First-principles data

Formula, Space group, System, Functional, Remark, Result
"Si(110), with one H on each top Si atom, after adsorbing 2.4 HCl per nm²", -, 1.25 nm² cell, rev-vdW-DF2//r²SCAN+rVV10, "a rebuilt layer, which a real surface needn't reach; r2SCAN+rVV10 missed its lab check on level shifts", "vacuum level shift relative to the unmodified surface, referenced to the electrostatic potential deep in the slab 0.32 eV"
reaction Co(tmeda)Cl* → CoCl* + tmeda* on Al/Co-terminated CoAl(110), -, tmeda: tetramethylethylenediamine, harmonic transition-state theory on RPBE//rev-vdW-DF2, "only an estimate, as no saddle converged", log₁₀ of the forward rate constant kf (s⁻¹) at 200 °C 7.7; log₁₀ of the forward rate constant kf (s⁻¹) at 300 °C 8.6; log₁₀ of the forward rate constant kf (s⁻¹) at 400 °C 9.2
amorphous In-Zn oxide (In:Zn = 5:1), -, "O atom (bonded to 3 In at 2.07 to 2.16 Å), defect-free, quenched sample 2", LAK on r²SCAN geometries, such values missed their lab check; a learned potential made the glass, C_Q(¹⁷O) 5.58 MHz
low-cristobalite SiO2(101) (single-silanol coverage: 4.9 nm⁻²), -, "band of the Si-O stretch of OH bonded to Si (mixed with the motion of the slab's own bonds; bend of OH bonded to Si; one mode per cell) at the reacting site before the step O-HfCl3* + N2H4 → O-HfCl2(NHNH2)* + HCl (earlier: HfCl4 binds at O-H and loses Cl as HCl), 1.6 nm² surface cell", PBEsol, "not checked against measurements; rough, from few k-points", "absolute IR intensity A per cell (E ∥ surface, both directions summed) 37 km/mol"
HfO2, "Pca21, No. 29", "Ti substitutional on Hf (Ti_Hf), spin state with total moment 1 μB for defect charge +1 and 0 μB for defect charge 0", HSE06, "the same atoms are lower as another defect; from an extrapolated curve; such barriers missed their lab check, and real ones can be far lower", "Eb,p (classical, CC diagram, q = 0 before capture) 0.10 eV; Marcus-theory energy barrier to hole capture, initial charge 0 0.12 eV"
"H-covered Si0.5Ge0.5(001)-2×1, strained to the lattice of Si (−2.0%)", -, "reaction GeH4(g) + H* → GeH3* + H2(g) (exchange with a surface group; the molecule's Ge atom gives one of its own H atoms to the leaving group, and takes the surface's) at a surface Si atom, 2.36 nm² cell", ωB97M-V//r²SCAN+rVV10, not checked against measurements; a lower path may exist; one random arrangement of the alloy, activation barrier from the adsorbed state 2.26 eV; ETS − E(separated reactants) 1.98 eV; reverse activation energy from the adsorbed products 2.30 eV; overall energy barrier including desorption (largest rise from any state to a later one) 2.26 eV
an isolated pair of neutral Be and Au atoms, -, "lowest electronic state found, relative to the separate atoms", scalar-relativistic MP2, not checked against measurements, interatomic potential at 1 Å 40.83 eV; interatomic potential at 1.1 Å 24.82 eV; interatomic potential at 1.2 Å 14.80 eV; interatomic potential at 1.3 Å 8.369 eV; interatomic potential at 1.4 Å 4.184 eV; interatomic potential at 1.5 Å 1.454 eV
clean m-ZrO2(-111), -, "ligand transfer O* + CCl4 → O-CCl3* + Cl*, which hands Cl to a top Zr atom (originally bonded to 6 O), 1.33 nm² supercell", r²SCAN+rVV10, the ligand ends on another atom, "zero-point vibrational energy correction to the reaction energy, separated reactants to product 0.05 eV"
"freestanding (011)-oriented Hf0.5Zr0.5O2 thin film 8 cation layers thick, cut from the ferroelectric orthorhombic Pca2_1 phase", -, "polar along c, Hf and Zr ordered in alternate layers, after adsorption of 5 H2O on each face of the 37 Å² cell", one-shot HSE06 on r²SCAN+rVV10 orbitals and geometries, "the same calculation in r2SCAN+rVV10 missed its lab check; includes the effect of the field from its faces' net charge; rough, as the bare film leaves this phase", adsorption energy per H2O relative to the bare film (negative if favorable) -0.783 eV
gaseous FeOCl2⁻, -, "sextet, anion of: dichlorooxoiron", B2GP-PLYP-D3(BJ)//ωB97X-D3(BJ), "the quartet is spin-contaminated, so the true gap may differ much", relative electronic energy of the quartet state (sextet = 0) 0.41 eV
reaction [VO(OH)3] + C2H5NO2 ⇌ [VO2(C2H4NO2)(H2O)] + H2O in aqueous solution, -, "ligand, in any protonation state: glycinate", LC-ωPBE-D3(BJ)/SMD//B3LYP-D4 with no outer waters, "not checked against measurements, and ωB97M-V/SMD's mean absolute error on binding constants is 8.1 log units", decimal logarithm of the equilibrium constant K at 25 °C 1.3
a-InGaZnO4 (cooling rate 270 K/ps), -, "O atom (bonded to 1 In and 2 Ga at 1.84 to 2.12 Å), defect-free quenched configuration #4", HSE06 on r²SCAN geometries, such values missed their lab check; a learned potential made the glass, C_Q(¹⁷O) 5.34 MHz